At the r2SCAN level, orthorhombic Sc2Pd5In (Pbam, No. 55) shows a CIELAB lightness L* of 80, an a* of 1, a CIELAB yellow-blue coordinate b* of -1 and a metric chroma C*_ab of 1.

At the r2SCAN level, Sc2MgCu2Au2Al (P-4m2) shows an orbital-resolved DOS at E_F for Sc 3d (eV⁻¹ per Sc atom) of 0.99, an orbital-resolved DOS at E_F for Cu 3d (eV⁻¹ per Cu atom) of 0.13, an orbital-resolved DOS at E_F for Au 5d (eV⁻¹ per Au atom) of 0.091 and an orbital-resolved DOS at E_F for Al 3p (eV⁻¹ per Al atom) of 0.48.

According to r2SCAN+rVV10, C20H18N4NiO6 (P-1) has a C 2p orbital occupancy per atom of 2.7, a VBM-referenced center of mass of the occupied C 2p partial DOS of -4.99 eV, an O 2p orbital occupancy per atom of 4.8 and a VBM-referenced center of mass of the occupied O 2p partial DOS of -3.95 eV.

At the r2SCAN level, La2AuZn3Al4 (P-4m2) shows an E_f of -0.56 eV/atom.

At the r2SCAN level, tetragonal CaLaRu2Sn2 (P4mm, No. 99) shows an orbital-resolved DOS at E_F for Ca 3d (eV⁻¹ per Ca atom) of 0.42, an orbital-resolved DOS at E_F for La 5d (eV⁻¹ per La atom) of 0.79, an orbital-resolved DOS at E_F for La 4f (eV⁻¹ per La atom) of 0.073, an orbital-resolved DOS at E_F for Ru 4d (eV⁻¹ per Ru atom) of 0.56, an orbital-resolved DOS at E_F for Sn 5s (eV⁻¹ per Sn atom) of 0.016 and an orbital-resolved DOS at E_F for Sn 5p (eV⁻¹ per Sn atom) of 0.40.

At the r2SCAN level, orthorhombic CaRh (Cmcm, No. 63) shows an average volume of calcium atoms by Bader partitioning of 13.9 Å3 and an average volume of rhodium atoms by Bader partitioning of 27.2 Å3.

According to r2SCAN+rVV10, C30H40CoN6 (P-1) has a net magnetization of 0.017 T.

According to r2SCAN+rVV10, triclinic CrTa2Te6 (P-1, No. 2) has a net magnetic moment μ of 0.06 Bohr magnetons per atom.

At the r2SCAN level, tetragonal Ti5SiB2 (I4/mcm, No. 140) shows a net magnetization of 0.45 T and a spin polarization at the Fermi level of -26 %.

At the r2SCAN level, triclinic Sc2SiO4(CO3) (P-1, No. 2) shows a K/G of 2.07, a speed of sound (longitudinal) of 8.32 km/s, a transverse speed of sound of 4.51 km/s, a v_m of 5.04 km/s, a Θ_D of 694 K and a theoretical minimum κ_L of 2.1 W m⁻¹ K⁻¹.

According to r2SCAN, tetragonal Pd7AgTe2 (I4/mmm, No. 139) has a real relative permittivity (n² − k²) at 633 nm of -4.2 and an imaginary dielectric function ε_2(633 nm) of 21.

According to r2SCAN, rhombohedral Gd3BiSn4O14 (R-3m, No. 166) has an average Gd Bader charge of 2.21 e, an average Bi Bader charge of 1.99 e, an average Sn Bader charge of 2.58 e and an average O Bader charge of -1.35 e.

According to r2SCAN, SrMn2Al9 (P6/mmm) has a second-order elastic constant C11 of 143 GPa, a second-order elastic constant C12 of 58.1 GPa, a second-order elastic constant C13 of 34.7 GPa, a second-order elastic constant C33 of 120 GPa and a second-order elastic constant C44 of 61.7 GPa.

According to r2SCAN+rVV10, monoclinic Fr2U3S6 (C2/m, No. 12) has a spin polarization of the current of 100 %.

According to r2SCAN+rVV10, monoclinic AgNb2PS10 (C2/c, No. 15) has an average volume of silver atoms by Bader partitioning of 20.1 Å3, an average volume of niobium atoms by Bader partitioning of 12.1 Å3, an average volume of phosphorus atoms by Bader partitioning of 9.9 Å3 and an average volume of sulfur atoms by Bader partitioning of 24.7 Å3.

According to r2SCAN, LaPd4Sn12 (Im-3) has a CIELAB lightness L* of 85, an a* of -2, a CIELAB yellow-blue coordinate b* of 1 and a metric chroma C*_ab of 2.

At the r2SCAN level, Hf2TiNi4Sb4 (I-42m) shows a computed energy gap of 0.66 eV.

At the r2SCAN+U level, rhombohedral Bi4Co6O19 (R3, No. 146) shows a modulus of the Co atomic spin moment with SO coupling of 0.87 μB and a total spin moment M_spin with spin–orbit coupling (SOC) of 8.00 μB per formula unit.

At the r2SCAN level, triclinic SrCo3As2 (P-1, No. 2) shows an average Sr Bader charge of 1.39 e, an average Co Bader charge of 0.15 e and an average As Bader charge of -0.93 e.

At the r2SCAN level, monoclinic ZrNiPd (C2/m, No. 12) shows a wavelength at the reflectance minimum of 570 nm and a reflectivity at the dip wavelength of 41 %.

According to r2SCAN shifted to the HSE06 gap, MgAlH5 (C2221) has a RI at 589 nm (along a) of 1.98, a refractive index n along [010] at λ = 589 nm of 2.04 and an index of refraction along c at a wavelength of 589 nm of 1.99.

At the r2SCAN+rVV10 shifted to the HSE06 gap level, NH4(C2HO4)(C2H2O4)·2H2O (P-1) shows a static index of refraction (electronic only) of 1.57, a clamped-ion dielectric permittivity ε(∞) of 2.45, a RI at 589 nm of 1.58, a long-wavelength birefringence of 0.180, an optical birefringence at 589 nm of 0.191 and a constringence of 55.

At the r2SCAN level, triclinic W7Mo4Cr (P1, No. 1) shows a first-neighbor distance r(W–Cr) of 2.69 Å and a first-neighbor distance r(W–Mo) of 2.69 Å.

At the r2SCAN level, tetragonal CaMg6ZnO8 (P4/mmm, No. 123) shows a G of 113 GPa, a modulus of elasticity of 275 GPa, a Poisson's ratio (μ) of 0.21, a density of 3.93 g/cm3, a bulk modulus of elasticity of 159 GPa and a universal elastic anisotropy index of 0.10.